Computed values

- monoclinic hafnium oxide [P2<sub>1</sub>/c], nickel at the hafnium position (NiHf), net charge +2, spin quantum number 1, approx. C1 local symmetry: r2SCAN on HSE06 geometries (remark: a lower, rearranged state exists) integrated spin density summed over all Hf sites -0.06 electrons, integrated spin density summed over all Ni sites -0.01 electrons, integrated spin density summed over all O sites 2.07 electrons